With HISS, we obtain for interstitial-type O defect near the boundary of non-crystalline HfO2 on non-crystalline In3GaZn2O8 (5.9 Å into the amorphous HfO2 from interface 1, bonded to 2 Hf + 1 O at charge +2, bonded to 3 Hf at charge -2, Fermi level at the VBM of amorphous In3GaZn2O8, against O2 molecules) (remark: one site in one model; includes a wider rearrangement of the stack; the defect moves or rebonds away from this site; not converged with the cell's size; not checked against measurements) a formation energy (charge +2) of -0.59 eV and a formation energy (charge -2) of 4.50 eV.

With r2SCAN+rVV10, we obtain for a single Ru adatom on Ru(0001), with a full layer of H in fcc hollows (remark: this method missed its lab check on metal adatoms; the adatom is metastable, as it's lower once it enters or rearranges the surface; functionals disagree on its spin) an adsorption energy from the free atom (negative if bound) of -3.891 eV.

With DFT (LDA), we obtain for AlN, layered hexagonal, buckling suppressed by constraint, cation-site dopants Ca (8.33%) and Si (8.33%) (fully relaxed, single Al40Ca4Si4N48 SQS) (remark: not checked against measurements) a lattice constant a of 3.325 Å and a lattice constant c of 4.142 Å.

With RPBE on r2SCAN geometries, we obtain for migration of the Ru interstitial in orthorhombic MoN (Pnma) (a > c > b) (remark: not checked against measurements; the perfect host can distort, which makes this less sure) a migration barrier (along [010]) of 2.48 eV, a migration barrier (within the (001) plane) of 2.62 eV, a migration barrier (in all three dimensions) of 2.72 eV and a solution energy at the highest saddle (against bulk Ru) of 9.11 eV.

Calculations on gaseous Hf(OSiH2OSiH2OSiH2(cyclo[CHCHCHCHCH]))Cl3 with ωB97X-D3(BJ) yield a dipole moment of 5.29 D.

With transition-state theory on r2SCAN+rVV10, we obtain for the reaction Si-H* + Ru(tmm)(CO)3 → Si-Ru(CO)3(tmm·H)* (Ru(tmm)(CO)3 = tricarbonyl(trimethylenemethane)ruthenium) on α-cristobalite SiO2(101) with 4.9 Si-H per nm² (1.63 nm² cell, gas at 10 Pa) (remark: this method missed its lab check on sticking probabilities; with estimated vibrations) a log10 of the prefactor of the reaction from the adsorbed state in s⁻¹ (250 °C) of 13.8 and a log10 of the rate constant of the reaction from the adsorbed state in s⁻¹ (250 °C) of -10.6.

Calculations on the oxidation of the Ge–Si bond in the SiGe cluster model Ge(SiH3)(OH)2-SiH3 by HO2⁻ in water (additional explicit waters: none, etchant: 1 mol/L, oxidation mechanism: stepwise) with ωB97M-V/C-PCM//B3LYP-D4 (remark: this method missed its lab check; with so few waters the separated reactants lie too high, so the etchant seems too reactive; ωB97M-V's barriers for Ge and SiGe are far above those from measured etch rates) yield a Gibbs energy barrier at 25 °C (largest rise from the reactants or any minimum reached first) of 41.8 kJ/mol and a log10 of the Eyring rate per bond in s⁻¹ (25 °C, 1 mol/L of etchant) of 5.5.

Calculations on a Zn atom (bonded to 4 O; 3.59 Å from the defect) at an O vacancy holding one H (charge -1; as H on metal; the missing O was bonded to 2 Ga and 1 Zn; nearest metals Zn at 1.6 Å, Ga at 1.8 Å, Zn at 3.0 Å, Ga at 3.2 Å and Zn at 3.3 Å) in non-crystalline Ga-Zn oxide of metal composition Ga:Zn = 1:2 with DFT (r2SCAN) (remark: such values missed their lab check; a learned potential made the glass; metals trap two of the electrons, and in HSE06 such forms are almost never as stable as charge +1; the sign means little, as η is near 1) yield a quadrupole coupling C_Q of ⁶⁷Zn of 18.8 MHz and a field-gradient asymmetry η of 0.93.

Calculations on the reaction Hf* + 4 Cl* + 2 N2H4(g) → Hf vacancy + HfCl4(N2H4)2(g) at a top Hf atom (originally bonded to 4 O and 3 Cl) on chlorinated m-HfO2(-111), Cl areal density 9.2 × 10¹⁴ cm⁻² (1.31 nm² slab cell) with ωB97M-V//r2SCAN+rVV10 (remark: not checked against measurements; includes the strain of a crowded layer; may include a rearrangement of the surface) yield an overall reaction energy per atom removed of -0.54 eV.

With r2SCAN+rVV10, we obtain for the reaction Si-H + H2O → Si-OH + H2 of one molecule with one Si-H bond in Si-rich a-SiN:H with 13 at.% H (Si52N56H16 model) (at one 1.49 Å bond picked as typical, with the attacked Si bonded to 1 H, 1 N and 2 Si, and the leaving H to 1 Si, before the molecule comes) (remark: the glass is a bond-switching model) a Bader charge of the attacked Si of 1.41 e and a Bader charge of the leaving H of -0.66 e.

With DD-PBE0 on HSE06 geometries, we obtain for an O vacancy next to N at the O position in alpha-Al2O3 (R-3c) (charge 0, spin 1/2, about C1 symmetry, nucleus: Al with 5 O at 1.87 to 2.04 Å and 1 N at 1.88 Å, 5.76 Å from the atom with the most spin) (remark: the isotropic part lacks core polarization) an isotropic ²⁷Al hyperfine coupling a of 25.6 MHz and an axial ²⁷Al hyperfine coupling b (A∥ = a + 2b) of 1.60 MHz.

Calculations on Ge at the La position in A-type La2O3 (defect charge of -1) with DFT (r2SCAN) (remark: such values missed their lab check) yield an initial-state O 1s binding-energy shift from the perfect crystal (mean over 2 atoms 1.9 Å from the defect's centre) of 0.43 eV, an initial-state O 1s binding-energy shift from the perfect crystal (one atom 2.1 Å from the defect's centre) of 0.42 eV, an initial-state O 1s binding-energy shift from the perfect crystal (one atom 3.2 Å from the defect's centre, the lower in value of 2 sorts there) of -0.45 eV, an initial-state O 1s binding-energy shift from the perfect crystal (mean over 2 atoms 3.2 Å from the defect's centre, the higher in value of 2 sorts there) of -0.34 eV, an initial-state O 1s binding-energy shift from the perfect crystal (one atom 3.4 Å from the defect's centre) of -0.10 eV and an initial-state O 1s binding-energy shift from the perfect crystal (one atom 3.8 Å from the defect's centre) of -0.40 eV.

With r2SCAN+rVV10, we obtain for an inhibitor layer of hexanethiol (bound by HexSH → C6H13S* + ½ H2) on clean TiN(100) (in-plane cell area 1.78 nm²) (remark: this method missed its lab check on layers' densities and losses) a saturation coverage (until sites run out or further molecules gain over 0.9 eV less than the first) of 5.6 molecules per nm².

With rev-vdW-DF2//r2SCAN+rVV10, we obtain for the reaction Hf(NO3)4 → HfN4O12* (with its ring open) on clean (0001) facet of Co (in-plane cell area 0.84 nm²) (remark: not checked against measurements) a reaction energy (from the separated reactants to the adsorbed products, with the surface annealed) of -4.05 eV.

With LAK, we obtain for Si on Zr's site in a stack of orthorhombic Hf0.5Zr0.5O2 between TiN(111) electrodes with 5.6 more O per nm² (3.2 Å from the electrode's outer plane at interface 2, in the orthorhombic Hf0.5Zr0.5O2, at a site bonded to 6 O, 6.3×10¹³ per cm²) (remark: one site in one model; the oxide holds a little charge at the Fermi level; only its sign was checked against measurements) a shift of the electron barrier (positive if the effective work function rises) of -0.01 eV.

Calculations on subsurface hydrogen occupying an interstitial position in Mo(110) (least strongly bound atom of the H adlayer (14.3 nm⁻², 8 per cell), lowest-energy site at a depth of up to 2.15 Å, other adatoms remaining on the surface) with r2SCAN+rVV10 on rescaled rev-vdW-DF2 geometries (remark: the same calculation in rev-vdW-DF2 missed its lab check on pure metals) yield an energy relative to H on the surface of 1.11 eV.

Calculations on Ti2Ni-type CoHf2 (r2SCAN-relaxed structure) with hybrid DFT (HSE06) yield a mean Fermi velocity of 2.54 ×10⁵ m/s.

With RPBE//r2SCAN+rVV10, we obtain for the etch step (*Si)(*SiH)2SiH + HF(g) + H2O(g) → (*Si)(*SiH)SiHF + *SiH2 + H2O(g) (HF breaking the Si-Si chain bond, with H2O as the proton's relay) on Si(110) with a monolayer of H (one on each outermost Si atom) (A_cell = 1.25 nm²) (remark: r2SCAN+rVV10 missed its lab check on barriers; a lower path may exist) an activation barrier (from the adsorbed state) of 2.19 eV, a transition-state energy (relative to the separated reactants) of 1.94 eV and a reverse barrier (from the adsorbed products) of 1.65 eV.

With HSE06 (relaxed in HSE06), we obtain for the N dopant at the O site of amorphous In-Ga-O with cation ratio In:Ga = 1:5 (3-fold O site, pre-defect bonds to Ga of 1.87/1.91/1.92 Å) (remark: a learned potential made the glass; not checked against measurements, and a related check on crystals missed; one site in one model) a reaction energy of filling the O vacancy (negative if favourable) (from ½N2, charge 0 when empty and -1 when filled, Fermi level at the conduction band minimum) of -0.23 eV and a reaction energy of filling the O vacancy (negative if favourable) (from ½N2, charge +2 when empty and -1 when filled, Fermi level at the conduction band minimum) of 0.03 eV.

Calculations on the formation of Mo(NH)Br4* and H* from Mo(NH2)Br4* on the Mo/N-terminated β-Mo2N(001) slab with RPBE//rev-vdW-DF2 (remark: this method puts whole depositions too far uphill) yield a reaction energy (each species adsorbed separately) of 0.09 eV.

Calculations on the gas-phase reaction Al(EtCp)Cl2 → Al(EtCp)Cl + Cl with rev-vdW-DF2//PBE0-D3(BJ) (remark: not checked against measurements) yield a reaction enthalpy at 298 K of 452.9 kJ/mol.

Calculations on interstitial H in cubic Y2O3 (Ia-3) (charge 0, spin 1/2, about C3 symmetry, nucleus: Y with 6 O at 2.27 to 2.29 Å, 4.38 Å from the atom with the most spin, mean of 3 alike) with hybrid DFT (HSE06) (remark: this charge is never the stable one; the isotropic part lacks core polarization) yield an isotropic ⁸⁹Y hyperfine coupling a of -2.79 MHz and an axial ⁸⁹Y hyperfine coupling b (A∥ = a + 2b) of -0.43 MHz.

With r2SCAN+rVV10, we obtain for AlCl3 adsorbed on a clean 4H-SiC (11-20) slab (not dissociated, surface concentration 0.93E14 cm-2) a net Bader charge on the adsorbate of -0.02 e and a vacuum level shift on adsorption of 0.08 eV.

Calculations on Al(CH3)3Br* → Al(CH3)2Br* + CH3* on Al/Sc-terminated Al3Sc(111) with harmonic transition-state theory on rev-vdW-DF2 (remark: this method missed its lab check on barriers; an adsorbate has partly split; an earlier saddle may be higher) yield a log10 of the forward rate constant in s⁻¹ (200 °C) of 8.5, a log10 of the forward rate constant in s⁻¹ (300 °C) of 9.0 and a log10 of the forward rate constant in s⁻¹ (400 °C) of 9.4.

With rev-vdW-DF2, we obtain for CHCCH* on Si-terminated TaSi2(10-12) (remark: the surface itself rearranges) a net Bader charge on the adsorbate of -2.12 e, a work function change on adsorption (one adsorbate per 1.53 nm²) of -0.22 eV and a highest harmonic wavenumber of the adsorbate of 3015 cm-1.

With PW6B95-D3(BJ)//ωB97X-D3(BJ), we obtain for the oxidative addition reaction IrCl3 + SiH4 → IrH(SiH3)Cl3 in the gas phase (remark: the same calculation in ωB97M-V missed its lab check on activation energies; spin-contaminated; a lower saddle may exist; strong spin-orbit coupling is left out) a transition-state enthalpy at 298 K (relative to the separated reactants, singlet path, step 1 of 2) of 20.3 kJ/mol.

With scalar-relativistic r2SCAN, we obtain for an isolated neutral B–Zn atom pair (lowest-energy state found, classical scattering from the repulsive branch, B incident on Zn at rest, as a function of laboratory energy) (remark: not checked against measurements) a nuclear stopping cross section (at 117 eV) of 54.1 eV Å², a nuclear stopping cross section (at 350 eV) of 89.1 eV Å², a nuclear stopping cross section (at 1165 eV) of 134 eV Å² and a nuclear stopping cross section (at 3496 eV) of 161 eV Å².

With CCSD(T)//ωB97X-D3(BJ), we obtain for the gas-phase DEA channel GeO(OH) + e⁻ → GeO⁻ + OH (remark: not checked against measurements) a thermochemical threshold energy at 0 K of 1.34 eV.

Calculations on the gas-phase reaction ZnMeEt → ZnMe + Et with PBE0-D3(BJ) (remark: the same calculation in ωB97M-V missed its lab check) yield a bond dissociation enthalpy at 298 K of 267.2 kJ/mol and a reaction entropy at 298 K and 1 bar of 161 J/(mol K).

Calculations on the gas-phase reaction Al(OEt)3 → AlH(OEt)2 + MeCHO with ωB97M-V//PBE0-D3(BJ) (remark: not checked against measurements) yield a reaction enthalpy at 298 K of 184.6 kJ/mol, a Gibbs energy of reaction at 298 K and 1 bar of 131 kJ/mol, a Gibbs energy of reaction at 500 K and 1 bar of 92 kJ/mol and a Gibbs energy of reaction at 700 K and 1 bar of 52 kJ/mol.

With RPBE, we obtain for In at the Mo position in C11b MoSi2 (remark: not checked against measurements) a lowest principal value of the elastic dipole (positive if it expands the crystal) of 10.4 eV, a middle principal value of the elastic dipole (positive if it expands the crystal) of 17.4 eV and a highest principal value of the elastic dipole (positive if it expands the crystal) of 17.4 eV.

With DFT-PBEsol, we obtain for a random distribution of interstitial hydrogen in tetragonal Si2W (I4/mmm) (defect-to-lattice-site ratio 12.2:100) a root-mean-square displacement of the atoms from their lattice sites of 0.08 Å, a largest principal strain against the perfect crystal at equal volume (in any cell, uncertain by up to 2 points) of 0.1 %, a mean number of Si neighbors of an interstitial of 2.1 and a mean number of W neighbors of an interstitial of 2.